MgSr₃Ba₄Ge₄ (Pm, #6), +2.25% biaxial strain in the (001) plane | PBEsol | energy relative to the unstrained cell 4.487 meV/atom | mean in-plane stress, positive in tension 0.965 GPa
Ti8Co3Cu (C222) | r2SCAN | volume 15 Å³ per atom